Calculations on Cu3Ga [Pmmn] with DFT-r2SCAN yield a K0 of 150 GPa.
Calculations on V64Si31C32Sb [P-6m2] with DFT-PBEsol yield a magnetic moment per atom of 0.00 μB/atom.